Computed values

PBEsol's bands and phonons, by Fröhlich's formula run on KN3 (P4/mmm) finished: Fröhlich parameter max(αe, αh) = 9.3
PBEsol's bands and phonons, by Fröhlich's formula run on ThH2Br2 (P-3m1) finished: Fröhlich parameter max(αe, αh) = 2.8